Task: estimate the RPBE//rev-vdW-DF2 result for the reaction Si2H6* + F* → SiH3SiH2* + HF* on Si-terminated tetragonal MoSi2(112) precovered with 14.5 F per nm² (1.24 nm² cell) (remark: not checked against measurements; the surface itself rearranges; the layer rearranges into a lower form than its reference; an adsorbed state may be short-lived; the layer rearranges into a higher form than its reference, and a lower one may exist; the layer has a lower arrangement that the search missed; may include a further rebuilding of the surface).
Answer: reaction energy (each species adsorbed separately) 1.37 eV

Q: What does rev-vdW-DF2 give for Sn_4 cluster adsorbed on a freestanding MoS<sub>2</sub> monolayer with a top-side S vacancy concentration of 1/16 (adsorption only, no surface reaction) (remark: the same calculation in r2SCAN+rVV10 missed its lab check; the program warned about an electronic state; the flat form isn't level)?
A: The energy of the heaped or upright form less the flat-lying form is 0.25 eV.

Q: What does DFT (PBEsol) give for Sn_6 on clean RuO<sub>2</sub>(110) (most stable configuration found, no reaction with the surface) (remark: the same calculation in r2SCAN+rVV10 missed its lab check; a larger cell may hold a lower, longer shape; the program warned about an electronic state; the slab's magnetism may be an artefact; the flat form isn't level)?
A: The binding energy per atom against free atoms (positive if bound) is 3.99 eV.

Task: estimate the r2SCAN+rVV10 result for the reaction Si (adatom) + Ga (top layer) → Si (top layer) + Ga (adatom) (incorporation of an adatom) on clean GaSb(110) surface (surface cell area 1.58 nm²).
Answer: Bader charge of the Si atom (as an adatom) 0.01 e and Bader charge of the Si atom (in the top layer) -0.03 e

Task: estimate the PBEsol on rescaled r2SCAN geometries result for the V_C–B complex in Ti<sub>2</sub>CN in I4<sub>1</sub>/amd, #141 (B coordination: 6 Ti, incl. E<sub>f</sub>(V_C) vs. elemental C, B source: B<sub>2</sub>H<sub>6</sub>, H<sub>2</sub> released) (remark: not checked against measurements).
Answer: solution energy (without zero-point energy) 0.96 eV and solution energy (with zero-point energy from r2SCAN) 0.65 eV

Q: What does HSE06 on r2SCAN geometries give for a Zn atom (bonded to 4 O; to 5 O without the defect; 2.24 Å from the defect) at an O vacancy (charge 0; the missing O was bonded to 2 In, 1 Ga and 1 Zn; nearest metals In at 1.7 Å, Ga at 1.8 Å, Zn at 2.2 Å, In at 2.4 Å and In at 3.4 Å) in amorphous In-Ga-Zn-O (In:Ga:Zn = 3:2:1) (remark: such values missed their lab check; a learned potential made the glass)?
A: The quadrupole coupling C_Q of ⁶⁷Zn is 21.1 MHz.

Q: What does r2SCAN+rVV10 give for a gain peak (mostly the antisymmetric C-H stretch of CH3 bonded to N; the higher in wavenumber of 2 such) in the infrared difference spectrum (after less before, reacting groups only, field normal to the surface, 20 cm-1 line width) of the step Ti(NMe2)4 → Ti(NMe2)3* + NMe2* on uncovered (0001) face of ruthenium (1.0 nm² supercell) (remark: not checked against measurements; the product may have lower forms)?
A: The infrared intensity gained (per cell, as that of one line of the same height) is 8.8 km/mol.

Task: estimate the DFT (r2SCAN) result for GaAs (F-43m) with Mn replacing 3.12% of the Ga atoms (6.9×10²⁰ cm⁻³) (neutral dopant in a -43m configuration, repeated periodically, cell clamped at the dopant-free r2SCAN lattice, SO coupling ignored) (remark: not checked against measurements).
Answer: calculated band gap of the undoped host 0.926 eV